Calculated properties

Calculations on Al on Zn's site in Ca2ZnN2 (space group I4/mmm) (in the growth that favours it most) with r2SCAN with HSE06 band edges yield a formation energy (E_F = E_g/2) of 1.46 eV.

Calculations on substitutional N on the C site paired with a C-on-Si antisite defect (N_C–C_Si) in 4H-silicon carbide with HSE06 yield an association energy ((C_Si–N_C)• from C_Si× + N_C•, energy cost of separating the pair) of 0.06 eV, an association energy ((C_Si–N_C)× from C_Si× + N_C• + e⁻, energy cost of separating the pair) of 1.43 eV and an association energy ((C_Si–N_C)′ from C_Si× + N_C• + 2 e⁻, energy cost of separating the pair) of 1.73 eV.

With r2SCAN+rVV10, we obtain for La₆P₂Se₃S(0 0 1) (space group C2/m) (top layer half a plane of S, then La) a surface energy σ of 1.2 J m-2.

Calculations on beta-ditantalum nitride(0001) (top layer half a plane of N, then 3 Ta) with r2SCAN yield a surface relaxation Δz of the outer N atoms (relative to the slab center, outward positive) of -0.29 Å.